Computed values

crystal & symmetry & functional & result \\
\hline
Nb5In & #123 & DFT-r2SCAN & Fermi-level DOS projected onto Nb 4d orbitals (per eV per Nb atom) 0.71; Fermi-level DOS projected onto In 5s orbitals (per eV per In atom) 0.042; Fermi-level DOS projected onto In 5p orbitals (per eV per In atom) 0.31 \\
BiGaO3 & #26 & DFT-r2SCAN & absolute value of the nuclear quadrupole coupling constant of gallium 13.5 MHz; highest ν_NQR(Ga) 6.82 MHz \\
MnPtCuGa & F-43m & DFT-r2SCAN & ⟨q_Bader⟩(Mn) 0.77 e; ⟨q_Bader⟩(Pt) -1.19 e; ⟨q_Bader⟩(Cu) 0.04 e; ⟨q_Bader⟩(Ga) 0.37 e \\
HfPd2Zn & #123 & DFT-r2SCAN & reflectance at 450 nm 38 %; reflectance at 550 nm 44 %; reflectance at 633 nm 47 %; reflectance at 650 nm 47 % \\